| formula | symmetry | system | observed | method | remark | work function φ [eV] |
|---|---|---|---|---|---|---|
| rutile WO2 | P42/mnm | (100) surface, 5.0 Å film | WO2 (P21/c): work function 4.95 eV | r2SCAN | - | 6.3 |
| Li4OI2 | - | neutral Li vacancy (9-fold site) in a sheet, 28-atom cell | - | LDA | doubtful | 6.3 |
| omega-phase Ti | - | (11-20) surface plane, 11.3 Å thick film | Ti (P63/mmc): work function 4.1 eV (polycrystal, preferred literature value) | PW91 | - | 3.7 |
| CuLi2Ge | F-43m | (110) surface plane, 6.4 Å thick film | - | PBE | - | 3.9 |
| In2Ca | P63/mmc | (11-20) surface plane, 9.7 Å thick film | - | LDA | - | 3.9 |
| FeB | I41/amd | (110) surface plane, 4.1 Å thick film | FeB (Pnma): work function 3.6 eV | r2SCAN | doubtful | 5.2 |
| HfTe2 | P-3m1 | sheet, 4L | - | r2SCAN | - | 4.8 |
| Mn2Sb | P4/nmm | (100) surface plane, 7.7 Å thick film | - | LDA | not the ground state; doubtful: the cells may differ in a second way, such as a distortion that only some of them made, so their differences needn't come from the stated change | 4.3 |
| GeBiSbTe4 | - | substitutional As impurity at the Te site (AsTe) (next to 3 Bi and 3 Sb) in a sheet, As doping level: 25% | - | r2SCAN | doubtful | 5.3 |
| ordered Hf0.5Zr0.5Si | P21/c | (100) surface plane, 12.2 Å thick film | - | PBEsol | - | 4.4 |
| ScS | - | (001) film, ≈8 Å thick, Sc → Sn substitution at the outermost Sc sites | - | PBEsol | - | 3.6 |
| ScSbSe2Te | R3m | sheet, 3L | - | PBE+D3(BJ) | doubtful | 3.8 |
| SnGeSb2Te5 | Cm | (010) surface, 9.3 Å film | - | r2SCAN | - | 4.8 |
| rock-salt ZrN | Fm-3m | (001) surface plane, 9.1 Å thick film | ZrN (Fm-3m): work function 3.9 eV | PW91 | - | 2.1 |
| TaScB2 | Pmn21 | (100) surface plane, 4.7 Å thick film | - | PBEsol | - | 3.7 |
| Mo5W2 | C2/m | (100) surface plane, 4.7 Å thick film | - | PBEsol | - | 4.1 |